Calculated properties

Within AM05, TiPdZnAl in F-43m is found to have an average DOS within approximately ±0.2 eV of the Fermi level of 0.537 states/eV per atom and a ⟨v$_{F}$⟩ of 3.829 10⁵ m/s.